* the gas-phase reaction Ba(Me-amd)2 + H2O → Ba(OH)(Me-amd) + HMe-amd, Me-amd: N,N'-dimethylacetamidinato: ωB97M-V//PBE0-D3(BJ) (remark: not checked against measurements; the saddle lies below the separated products; the reactants first form a complex; the barrier from the reactants' complex may be much higher) activation Gibbs energy ΔG‡ at 298 K and 1 bar for a single step, with separated reactants as the zero of energy -29 kJ mol⁻¹, activation Gibbs energy ΔG‡ at 500 K and 1 bar for a single step, with separated reactants as the zero of energy 0.0 kJ mol⁻¹, activation Gibbs energy ΔG‡ at 700 K and 1 bar for a single step, with separated reactants as the zero of energy 30 kJ mol⁻¹